Calculated properties

compound; system; theory; remark; quadrupole interaction constant C_Q of the ⁷¹Ga nucleus [MHz]; quadrupole asymmetry parameter η
low-density amorphous InGaZnO4 (5.53 g/cm³); "Ga atom (bonded to 4 O; 3.87 Å from the defect) at an O vacancy holding one H (charge +1; as H on metal; the missing O was bonded to 3 Ga and 1 Zn; nearest metals Ga at 2.1 Å, Zn at 2.2 Å, Ga at 2.4 Å, Ga at 2.5 Å and Ga at 3.1 Å)"; r2SCAN meta-GGA; "such values missed their lab check; a learned potential made the glass; the structure isn't a minimum in HSE06"; 15.7; 0.08